DFT results

Task: estimate the PBEsol ΔSCF on r²SCAN geometries result for Cl substituting for C adjacent to Sc substituting for Si in 4H-silicon carbide (4H polytype, charge -2, on the C site with 4 Si at 1.88 to 1.90 Å and the Si site with 4 C at 1.88 to 1.89 Å, atom: Cl with 3 Si at 2.12 to 2.57 Å and 1 Sc at 2.31 Å, part of the defect) (remark: such values missed their lab check, which had only other elements).
Answer: Cl 2p core-level binding energy shift relative to substitutional Cl on the C site in charge state +3 -2.95 eV